Calculated properties

r2SCAN molecular dynamics run on initially bare cubic TaN(100), then modified (added O: 5.2 per nm²), recoil ejection of O from the surface, outermost O atom with 2 O-Ta bonds to the surface, recoil along the outward surface normal, 0.77 nm² cell, 0 K (remark: not checked against measurements; r2SCAN probably overstates the slab's magnetism) finished: estimated asymptotic outward kinetic energy of O for an initial recoil energy of 8.864 eV = 0.31 eV, estimated asymptotic outward kinetic energy of O for an initial recoil energy of 11.58 eV = 3.17 eV
r2SCAN molecular dynamics run on bare rutile SnO₂(110), recoil ejection of O from the surface, 1.29 nm² cell at 0 K, topmost O with 2 O-Sn bonds to the surface, kick at 50° from the outward normal and a random open azimuth (remark: not checked against measurements) finished: estimated asymptotic outward kinetic energy of O for an initial recoil energy of 7.515 eV = 0.12 eV, estimated asymptotic outward kinetic energy of O for an initial recoil energy of 8.709 eV = 0.60 eV, estimated asymptotic outward kinetic energy of O for an initial recoil energy of 12.5 eV = 2.25 eV
r2SCAN molecular dynamics run on initially clean Al(110) with 26.7 O atoms added per nm², recoil ejection of O from the surface, outermost O atom with 2 O-Al bonds to the surface, recoil along the outward surface normal, 0.90 nm² cell, 0 K (remark: not checked against measurements) finished: estimated asymptotic outward kinetic energy of O for an initial recoil energy of 10.57 eV = 0.25 eV, estimated asymptotic outward kinetic energy of O for an initial recoil energy of 12.87 eV = 2.99 eV
r2SCAN molecular dynamics run on bare tetragonal SrTiO3(001), TiO2-ended, recoil ejection of O from the surface, kick along the outward normal to the O atom, which has 2 O-Sr and 2 O-Ti bonds to the surface and is outermost, 1.21 nm² cell at 0 K (remark: not checked against measurements) finished: estimated asymptotic outward kinetic energy of O for an initial recoil energy of 10.23 eV = 0.09 eV, estimated asymptotic outward kinetic energy of O for an initial recoil energy of 10.79 eV = 0.63 eV, estimated asymptotic outward kinetic energy of O for an initial recoil energy of 12.63 eV = 2.57 eV